Calculated properties

harmonic transition-state theory on rev-vdW-DF2 run on elementary step Rh(cod)(ads) + O(ads) → Rh(cyclo[CCH2CH2CHCHCH2CH2CH])(ads) + OH(ads) on Rh(100), cod: 1,5-cyclooctadiene (remark: this method missed its lab check on barriers) finished: common logarithm of the rate constant of the forward reaction in s⁻¹ per site, at 200 °C and unit coverages = 5.9, common logarithm of the rate constant of the forward reaction in s⁻¹ per site, at 300 °C and unit coverages = 7.0, common logarithm of the rate constant of the forward reaction in s⁻¹ per site, at 400 °C and unit coverages = 7.7, log10 of the reverse reaction rate per site in s⁻¹ at unit coverages and 300 °C = 5.5
r2SCAN on HSE06 geometries run on rutile titanium(IV) oxide, point defect Co_Ti, +1 charge state, S = 1, near-C1 symmetry (remark: this charge is never the stable one) finished: total net spin on cobalt atoms = 0.64 electrons, total net spin on oxygen atoms = 1.45 electrons, total net spin on titanium atoms = -0.08 electrons